Formula  Symmetry  Case  Functional  Remark  Result
HfO2  Pca21, no. 29  (Al_Hf–H_i) defect complex, charge -1, spin 1/2, about C1 symmetry, nucleus: O with 1 H at 0.98 Å, 1 Al at 1.95 Å and 2 Hf at 2.37 to 2.40 Å, 2.37 Å from the atom with the most spin  r²SCAN on HSE06 geometries  this charge is never the stable one; the electron may be partly the host's own; in a test radical the isotropic part was over 25% off the all-electron value  isotropic ¹⁷O hyperfine coupling a -42.3 MHz; axial ¹⁷O hyperfine coupling b (A∥ = a + 2b) -1.33 MHz
cubic Y2O3  -  point defect Fe_Y, charge -1, spin 2, on the Y site with 6 O at a mean 2.28 Å, about Ci symmetry, nucleus: O with 1 Fe at 2.23 Å and 3 Y at 2.24 to 2.30 Å, 2.23 Å from the atom with the most spin, mean of 2 alike  PBEsol on HSE06 geometries  -  isotropic ¹⁷O hyperfine coupling a -7.33 MHz; axial ¹⁷O hyperfine coupling b (A∥ = a + 2b) -1.46 MHz; quadrupole coupling eQVzz/h of ¹⁷O -1.98 MHz; net spin on the atom (in its Voronoi cell) 0.064 electrons